Computed values

Mo20B11C in C222; HSE; DOS within ~0.4 eV of EF 0.431 states/eV per atom
Sc-V-Ru compound Sc4VRu5 in P4/mmm; GGA-PBEsol; DOS within ~0.4 eV of EF 0.704 states/eV per atom
ordered TaAs0.4P0.6 in P-6m2, neutral P vacancy (VP) (site 2 of 2), 30-atom cell; r2SCAN+SOC; DOS within ~0.4 eV of EF 0.285 states/eV per atom
NiCu2Al2 in R3m, In substituting for Al (next to 6 Al and 6 Cu), 1 in 14; r²SCAN; DOS within ~0.4 eV of EF 0.473 states/eV per atom
Y-Pt-Pd-In compound Y2PtPd3In2 in P3m1; r²SCAN; DOS within ~0.4 eV of EF 0.521 states/eV per atom
B2 TiRu in Pm-3m, In substituting for Ru, 1 in 16; r2SCAN+SOC; DOS within ~0.4 eV of EF 0.325 states/eV per atom
Ge5Si2C in Cmm2, neutral Ge vacancy (VGe) (site 3 of 3), 32-atom cell; GGA-PBEsol; DOS within ~0.4 eV of EF 0.275 states/eV per atom
Sr-Pt-In-Sn compound Sr3PtIn3Sn2 in P31m, neutral In vacancy (VIn), 27-atom cell; WC; DOS within ~0.4 eV of EF 0.497 states/eV per atom
scandium hafnium silicide ScHf2Si2 in P4/mbm, Si-site Al (AlSi), 1 in 12; r2SCAN+SOC; DOS within ~0.4 eV of EF 0.754 states/eV per atom
AlCu2TeSe2 in Cm; HSE; DOS within ~0.4 eV of EF 0.446 states/eV per atom
lithium copper arsenide Li2CuAs in P-3m1; HSE; DOS within ~0.4 eV of EF 0.052 states/eV per atom
barium rhodium oxide Ba4RhO6 in I4/mmm, Ba-site La (LaBa) (6-fold site), 1 in 12; GGA-PBEsol; DOS within ~0.4 eV of EF 0.303 states/eV per atom
corundum-type vanadium trioxide; GGA-PBEsol; DOS within ~0.4 eV of EF 0.513 states/eV per atom; spin polarization around the Fermi energy 22.97 %; largest atomic spin magnetic moment 0.870 μ_B; vs experimental value: ordered moment 1.2 μB (for V)
barium iridium germanide Ba3Ir4Ge16 in Fmmm, Ba-site Y (YBa) (18-fold site), 1 in 6; r2SCAN+rVV10; DOS within ~0.4 eV of EF 0.417 states/eV per atom
scandium cobalt silicide Sc2CoSi2 in P4/mbm, neutral Si vacancy (VSi), 30-atom cell; HSE; DOS within ~0.4 eV of EF 0.500 states/eV per atom
Co2CaSiGe in I4mm, Ge-site In (InGe), 20% In; optB88-vdW; DOS within ~0.4 eV of EF 0.528 states/eV per atom